DFT results

hexagonal YPdAl (space group P-62m, #189)
functional: PBEsol
mean atomic volume: 19 Å³ per atom

trigonal Al6AsSb5 (space group P3m1, #156)
functional: LDA
heat of formation: -0.2 eV per atom